Calculated properties

DFT (r2SCAN) run on Y(OH)2F in P2_1/m, #11 finished: energy separation between the two highest valence bands = 0.17 eV
r2SCAN+rVV10 run on C3H7NO in P-1, #2 finished: energy separation between the two highest valence bands = 0.24 eV
DFT (r2SCAN) run on Na3SmTm2O6 in C2/m finished: energy separation between the two highest valence bands = 0.00 eV
r2SCAN+rVV10 run on Cs2NaLi2I5 in C2/m, #12 finished: energy separation between the two highest valence bands = 0.08 eV
DFT (r2SCAN) run on CsTlSc2S4 in P-6m2, #187 finished: energy separation between the two highest valence bands = 0.45 eV
DFT (r2SCAN) run on Ag3Zn2F7 in I4/mmm, #139 finished: energy separation between the two highest valence bands = 0.00 eV
DFT (r2SCAN) run on Cs2LiAlH6 in P-3m1 finished: energy separation between the two highest valence bands = 0.00 eV
r2SCAN+rVV10 run on AcAs in Fm-3m, #225 finished: energy separation between the two highest valence bands = 0.00 eV
r2SCAN+rVV10 run on C10H6B2N4F4 in C2/m, #12 finished: energy separation between the two highest valence bands = 0.22 eV
r2SCAN+rVV10 run on ordered CaSe0.75S0.25 in P2/c, #13 finished: energy separation between the two highest valence bands = 0.00 eV
r2SCAN+rVV10 run on C5H5N3OS in P2_1/c, #14 finished: energy separation between the two highest valence bands = 0.00 eV
r2SCAN+rVV10 run on InGa4I5 in Immm finished: energy separation between the two highest valence bands = 0.33 eV
DFT (r2SCAN) run on K2TiF6 in Fm-3m, #225 finished: energy separation between the two highest valence bands = 0.00 eV
DFT (r2SCAN) run on CdGa4As4S in R3m, #160 finished: energy separation between the two highest valence bands = 0.00 eV
r2SCAN+rVV10 run on B2 CsBr finished: energy separation between the two highest valence bands = 0.00 eV
r2SCAN+rVV10 run on C17H14ClNO2 in P-1, #2 finished: energy separation between the two highest valence bands = 0.01 eV